crystal & symmetry & system & functional & remark & result \\
\hline
amorphous ternary oxide containing indium and zinc in a mole ratio of 1 to 3 & - & Zn atom (bonded to 4 O; 3.37 Å from the defect) at interstitial H (charge +1; as a hydroxyl; nearest metals Zn at 2.4 Å, In at 2.5 Å, Zn at 2.5 Å, In at 2.6 Å and Zn at 3.0 Å) & r²SCAN & such values missed their lab check; a learned potential made the glass & C_Q(⁶⁷Zn) -10.6 MHz; electric field gradient asymmetry parameter 0.53 \\
silanol-terminated alpha-quartz SiO$_{2}$(0001) (9.7 OH nm⁻², all geminal) & - & ordered monolayer of the aminosilane C10H16F9NSi (O-H* + R-SiMe2(NMe2) → O-SiMe2R* + HNMe2, R = 1H,1H,2H,2H-perfluorohexyl), 2.44 molecules per nm², 2 per cell & r2SCAN+rVV10 on rev-vdW-DF2 geometries & this kind of calculation missed its lab check; such changes were mostly too negative & work function change upon coating (vacuum level shift, no band bending) -0.01 eV \\
V_N + 2H defect close to the Al$_{2}$O$_{3}$/Al$_{0.25}$Ga$_{0.75}$N(0001) interface & - & 1.5 Å into the Al0.25Ga0.75N from interface 1, the Ga face, (0001), of Al0.25Ga0.75N against Al2O3 & r²SCAN & one site in one model; the defect moves or rebonds away from this site; includes a wider rearrangement of the stack; a lower state of another sort isn't counted; an unsure charge correction; the passivant doesn't stay bonded at the defect; its depth differs with its charge; not checked against measurements & E$_{b}$(2 H), free-atom reference, positive if bound, E$_{F}$ at E$_{V}$(Al$_{0.25}$Ga$_{0.75}$N) 6.05 eV \\
an extra N atom in amorphous Ta75Si25 & - & mean over cells, no tunneling & r2SCAN + harmonic transition-state theory & not checked against measurements; the glass itself settled at a site, which makes this unsure; a most stable site has a host atom moved to another place, and a lower one may have been missed; for H in metallic glasses such barriers are mostly above the measured ones; a learned potential made the glass; may be off by several orders of magnitude & log10 diffusivity (m²/s, 25 °C) -49.7; log10 diffusivity (m²/s, 100 °C) -41.0; log10 diffusivity (m²/s, 400 °C) -25.6 \\
ruthenium & P6$_{3}$/mmc, no. 194 & in shear on (10-11) along [-12-10], other stresses relaxed & GGA-PBEsol & past the first instability in r2SCAN & τ$_{true}$ at shear strain γ = 14% 24.1 GPa; τ$_{true}$ at shear strain γ = 17.5% 26.9 GPa; τ$_{true}$ at shear strain γ = 18.8% 27.2 GPa; τ$_{true}$ at shear strain γ = 21% 26.5 GPa; τ$_{true}$ at shear strain γ = 24.5% -4.73 GPa \\
terbium-doped Hf$_{0.5}$Zr$_{0.5}$O$_{2}$, monoclinic P21/c polymorph, 6.25% cation-site substitution, 1.56% of O sites vacant as compensation & - & stress-free, one quasi-random Hf15Zr15Tb2O63 cell & HSE06 & not checked against measurements & shortest axis of the pseudocubic unit cell 5.174 Å; intermediate edge length of the pseudocubic cell 5.198 Å; longest pseudocubic axis 5.338 Å \\
m-hafnia & - & complex of Mg replacing Hf and W replacing Hf (Mg$_{Hf}$–W$_{Hf}$), charge -1, spin 1/2, about C1 symmetry & PBEsol on HSE06 geometries & - & net spin magnetization summed over all Hf sites 0.06 electrons; net spin magnetization summed over all Mg sites 0.00 electrons; net spin magnetization summed over all O sites 0.25 electrons; net spin magnetization summed over all W sites 0.69 electrons \\
an extra Be atom in amorphous TiSi & - & relaxed from the largest voids, mean over sites & r²SCAN & a learned potential made the glass & Be magnetic moment at the saddle point of the easiest hop 0 Bohr magnetons; minimum Be–neighbour separation at the saddle point of the most facile hop 2.13 Å \\
rutile SnO2 & P42/mnm & Rh on Sn's site, charge 0, spin 1/2, about D2h symmetry, nucleus: Sn with 6 O at 2.06 to 2.07 Å, 5.87 Å from the atom with the most spin, mean of 4 alike & PBEsol on HSE06 geometries & - & N↑ − N↓ in the atom's Voronoi cell 0.000 electrons \\
H at an interstitial site in amorphous In-Sn-Zn oxide (In:Sn:Zn = 1:1:1 at. ratio) & - & mean over samples & r2SCAN + transition-state theory & a learned potential made the glass; the activation energy is too high, to judge by measurements on In-Ga-Zn oxides & activation energy of the defect diffusion coefficient, charge +1, 100–400 °C 1.23 eV \\
holmium-doped HfO$_{2}$, monoclinic P21/c polymorph, 18.8% cation-site substitution, 4.69% of O sites vacant as compensation & - & stress-free, one quasi-random Hf26Ho6O61 cell & LDA & not checked against measurements & shortest axis of the pseudocubic unit cell 5.124 Å; intermediate edge length of the pseudocubic cell 5.156 Å; longest pseudocubic axis 5.258 Å \\
protonolysis reaction NbCl$_{4}$F(g) + HF(g) → NbCl$_{3}$F$_{2}$(g) + HCl(g) & - & - & CCSD(T)//ωB97X-D3(BJ) & the same calculation in ωB97M-V missed its lab check on activation energies; its basis overbinds saddles with such heavy atoms, so the barrier is probably too low & 298 K activation enthalpy for the singlet channel measured from the separated-reactant asymptote 4.6 kJ mol⁻¹ \\
α-aluminum oxide & R$\bar{3}$c, no. 167 & complex of C replacing Al and Zn replacing Al (C$_{Al}$–Zn$_{Al}$), charge -1, spin 1/2, about C1 symmetry, nucleus: Al with 6 O at 1.76 to 2.22 Å, 3.21 Å from the atom with the most spin & r2SCAN on HSE06 geometries & - & ²⁷Al quadrupolar coupling constant 9.25 MHz; N↑ − N↓ in the atom's Voronoi cell 0.007 electrons \\
pristine Ir(111) slab & - & band of the symmetric Si-C stretch of CH3 bonded to Si (one mode per cell) at the reacting site after the step SiMe3* → SiMe2* + Me* (earlier: SiMe3(NMe2) dissociates at its bond to NMe2), 1.0 nm² cell & rev-vdW-DF2 & the product may have lower forms & ⟨d⟩ of the stretching bonds 1.895 Å \\
bare tetragonal SrTiO3(001), TiO2-ended & - & ordered monolayer of the carboxylic acid C5H10O2 (R-COOH → RCOO* + H*, R = butyl, H* on a surface anion) & BEEF-vdW on rev-vdW-DF2 geometries & not checked against measurements; a small difference, which magnifies errors & reaction energy ΔE$_{r}$ per molecule inserted into the monolayer (from 3.30 to 4.95 molecules/nm², negative if downhill) -0.6 eV \\
luzonite Ga3AlAs4 & P-43m & interstitial Zn, an ordered alloy & HSE06 & the guest may have taken a host atom's site & shortest Zn–As bond length, q = 0 2.35 Å \\
N on As's site with added H near the interface of Al2O3 on As-terminated In0.5Ga0.5As(001) & - & 3.8 Å into the In0.5Ga0.5As from interface 1, the upper As-terminated (001) face of In0.5Ga0.5As against Al2O3 & HISS & one site in one model; includes a wider rearrangement of the stack; the same calculation in HSE06 missed its lab check & defect transition level (+1/-1) above E$_{V}$ of In$_{0.5}$Ga$_{0.5}$As 0.83 eV \\
osmium monosilicide & Pm$\bar{3}$m, no. 221 & freestanding 1.46-nm-thick (110)-oriented thin film, 7 atomic layers, 300 K, current along [001] & PBEsol on rescaled r2SCAN geometries & not checked against measurements & ballistic conductance per unit width for a Fermi level shift of -0.2 eV 13.7 G₀/nm; ballistic conductance per unit width for a Fermi level shift of -0.1 eV 12.6 G₀/nm; ballistic conductance per unit width for a Fermi level shift of +0.1 eV 11.0 G₀/nm; ballistic conductance per unit width for a Fermi level shift of +0.2 eV 10.6 G₀/nm \\
pristine tungsten (110) substrate & - & O atom (in CH3O; bonded to C, and to W of the surface) of reacted Si(nPr)(OMe)3 (split into C5H13O2Si (on W) and CH3O (on W)), coverage 0.67 per nm² & r2SCAN ΔSCF on r2SCAN+rVV10 geometries & not checked against measurements; other products may be lower & core-level O 1s binding-energy shift (relative to O bonded to C and Si in gaseous Si(nPr)(OMe)3, after adding the adsorbate-free surface's work function) -1.87 eV; initial-state part of the O 1s shift (relative to O bonded to C and Si in gaseous Si(nPr)(OMe)3, after adding the adsorbate-free surface's work function) 1.65 eV; final-state (screening) part of the O 1s shift (relative to O bonded to C and Si in gaseous Si(nPr)(OMe)3, after adding the adsorbate-free surface's work function) -3.52 eV \\
fcc Rh Σ9 (114)[1$\bar{1}$0] symmetrical tilt grain boundary with Ru impurity & - & most stable site, one solute atom per 1.23 nm² & r²SCAN & - & nearest Rh neighbor distance of the Ru solute 2.54 Å; Q$_{Bader}$(Ru solute) 0.24 e; ruthenium solute atomic volume from Voronoi analysis 13.9 Å³ \\
amorphous Ga2O3 & - & O atom (bonded to 3 Ga; 2.45 Å from the defect) at an O vacancy (charge 0; the missing O was bonded to 3 Ga; nearest metals Ga at 1.4 Å, Ga at 1.7 Å, Ga at 2.5 Å, Ga at 3.3 Å and Ga at 3.4 Å) & r²SCAN & such values missed their lab check; a learned potential made the glass & oxygen-17 quadrupolar coupling C_Q 6.27 MHz; electric field gradient asymmetry parameter 0.69 \\
zinc-blende GaP & F-43m & Cd on Ga's site next to interstitial H, charge -1, spin 1/2, about C3v symmetry, nucleus: Ga with 4 P at 2.36 to 2.37 Å, 2.97 Å from the atom with the most spin, mean of 3 alike & PBEsol on HSE06 geometries & this charge is never the stable one & N↑ − N↓ in the atom's Voronoi cell 0.007 electrons \\
outdiffusion of nitrogen at the Al$_{3}$Ti(110) surface with Al termination & - & 1.4 N atoms/nm², from its most stable site up to 2.15 Å deep to that on the surface & rev-vdW-DF2 & not checked against measurements & E$_{a}$ (overall, without ZPE) 0.99 eV; change in the energy barrier on including zero-point energy -0.02 eV; preexponential factor A at 300 °C 5.6e+12 s⁻¹ \\
titanium silicon carbide & P6$_{3}$/mmc, no. 194 & vacancy-mediated Sn diffusion, on Si's site, paired with a vacancy of Si & r²SCAN & this method missed its lab check; diffusion in real samples may be far faster & activation energy of diffusion with equilibrium vacancies, referenced to bulk Si 2.84 eV \\